crystal	system	method	remark	quadrupole coupling C_Q of ¹¹⁵In [MHz]	field-gradient asymmetry η
reduced-density amorphous InGaZnO₄ (ρ = 5.53 g cm⁻³)	In atom (bonded to 6 O; 3.66 Å from the defect) at interstitial H (charge -1; as H on metal; nearest metals Ga at 1.6 Å, Zn at 2.0 Å, Ga at 2.6 Å, Zn at 3.1 Å and In at 3.2 Å)	DFT (r2SCAN)	such values missed their lab check, which had only other elements; a learned potential made the glass; usually not the lowest form at this charge	-170	0.58